## Ca6AuSb2 (10-10) (P-62m), 7.1 Å thick
r²SCAN results
average nearest-neighbor distance: 3.089 Å
height difference between the highest and lowest nuclei in the film: 5.670 Å
separation of the closest pair of atoms: 3.052 Å

## CsKPt2O4 (010) (Amm2), 12.7 Å thick
HSE results
density of states within about 0.2 eV of the Fermi energy: 0.410 states/eV per atom